compound	case	theory	remark	highest filled level relative to the polar Pca21 film's (aligned at the anions) [eV]	lowest empty level relative to the polar Pca21 film's (aligned at the anions) [eV]
Ti-doped tetragonal Hf0.5Zr0.5O2 (P42/nmc) with 6.25% of the cation sites substituted	on a (111) polar-phase template at +1% epitaxial strain, in its own energetically favored orientation, one Hf15Zr15Ti2O64 quasirandom configuration	HSE06 on r2SCAN+rVV10 geometries	not checked against measurements	-0.15	0.29
monoclinic P21/c HfO2 with 3.12% cation-site Sr doping and 1.56% of O sites vacant for charge compensation	on a (111) polar-phase template at +2% epitaxial strain, in its own energetically favored orientation, one Hf31SrO63 quasirandom configuration	HSE06 on r2SCAN+rVV10 geometries	not checked against measurements	-0.05	-0.06
Ce-doped tetragonal Hf0.5Zr0.5O2 (P42/nmc) with 6.25% of the cation sites substituted	on a (111) polar-phase template at -1% epitaxial strain, in its own energetically favored orientation, one Hf15Zr15Ce2O64 quasirandom configuration	HSE06 on r2SCAN+rVV10 geometries	not checked against measurements	-0.17	0.06
monoclinic P21/c HfO2 doped with 6.25% Ce on the cation sites	on a (001) polar-phase template at -3% epitaxial strain, in its own energetically favored orientation, one Hf30Ce2O64 quasirandom configuration	HSE06 on r2SCAN+rVV10 geometries	not checked against measurements	-0.10	0.07
Pca2₁ ZrO2 with 6.25% Y on cation sites, compensated by vacancies on 1.56% of O sites	on a (001) polar-phase template at -1% epitaxial strain, in its own energetically favored orientation, one Zr30Y2O63 quasirandom configuration	HSE06 on r2SCAN+rVV10 geometries	not checked against measurements	0.00	0.00
monoclinic P21/c HfO2 with 3.12% cation-site Mg doping and 1.56% of O sites vacant for charge compensation	on a (111) polar-phase template at -1% epitaxial strain, in its own energetically favored orientation, one Hf31MgO63 quasirandom configuration	HSE06 on r2SCAN+rVV10 geometries	not checked against measurements; the monoclinic phase is strongly distorted	-0.03	0.20
vacancy-compensated La-doped Hf0.5Zr0.5O2 in the antipolar Pbca structure, 6.25% La on cation sites, 1.56% V_O on O sites	on a (001) polar-phase template at +1% epitaxial strain, in its own energetically favored orientation, one Hf15Zr15La2O63 quasirandom configuration	HSE06 on r2SCAN+rVV10 geometries	not checked against measurements	-0.04	0.17
non-polar orthorhombic (Pbcn) HfO2 with Si on 6.25% of the cation sites	clamped to the polar phase's (111) plane at +1% biaxial strain, in its own lowest orientation, one quasi-random Hf30Si2O64 cell	HSE06 on r2SCAN+rVV10 geometries	not checked against measurements	-0.16	0.22
monoclinic P21/c HfO2 with 6.25% cation-site Al doping and 1.56% of O sites vacant for charge compensation	on a (111) polar-phase template at +1% epitaxial strain, in its own energetically favored orientation, one Hf30Al2O63 quasirandom configuration	HSE06 on r2SCAN+rVV10 geometries	not checked against measurements; the monoclinic phase is strongly distorted	-0.17	0.35
t-Hf0.5Zr0.5O2:Sc (P42/nmc) with 6.25% Sc on the cation sublattice and 1.56% charge-compensating V_O on the O sublattice	on a (111) polar-phase template at -2% epitaxial strain, in its own energetically favored orientation, one Hf15Zr15Sc2O63 quasirandom configuration	HSE06 on r2SCAN+rVV10 geometries	not checked against measurements; the tetragonal cell is distorted, and is tetragonal only on average	-0.07	0.41
vacancy-compensated Ca-doped Hf0.5Zr0.5O2 in the antipolar Pbca structure, 3.12% Ca on cation sites, 1.56% V_O on O sites	on a (001) polar-phase template at +2% epitaxial strain, in its own energetically favored orientation, one Zr16Hf15CaO63 quasirandom configuration	HSE06 on r2SCAN+rVV10 geometries	not checked against measurements	-0.11	0.37
polar orthorhombic (Pca21) HfO2	on a (011) polar-phase template at +3% epitaxial strain, each phase in its own minimum-energy orientation	HSE06 on r2SCAN+rVV10 geometries	not checked against measurements	0.00	0.00
Hf0.5Zr0.5O2 with the monoclinic P21/c crystal structure	on a (111) polar-phase template at +1% epitaxial strain, in its own energetically favored orientation, one Hf16Zr16O64 quasirandom configuration	HSE06 on r2SCAN+rVV10 geometries	not checked against measurements	-0.20	-0.19
polar orthorhombic (Pca21) Hf0.5Zr0.5O2 with Ga on 6.25% of the cation sites and compensating vacancies on 1.56% of the O sites	clamped to the polar phase's (001) plane at 0% biaxial strain, in its own lowest orientation, one quasi-random Hf15Zr15Ga2O63 cell	HSE06 on r2SCAN+rVV10 geometries	not checked against measurements	0.00	0.00
t-ZrO2:Mg (P42/nmc) with 3.12% Mg on the cation sublattice and 1.56% charge-compensating V_O on the O sublattice	on a (111) polar-phase template at +2% epitaxial strain, in its own energetically favored orientation, one Zr31MgO63 quasirandom configuration	HSE06 on r2SCAN+rVV10 geometries	not checked against measurements; the tetragonal cell is distorted, and is tetragonal only on average	-0.12	0.27
monoclinic P21/c ZrO2 doped with 6.25% Ti on the cation sites	on a (001) polar-phase template at +2% epitaxial strain, in its own energetically favored orientation, one Zr30Ti2O64 quasirandom configuration	HSE06 on r2SCAN+rVV10 geometries	not checked against measurements	0.06	-0.02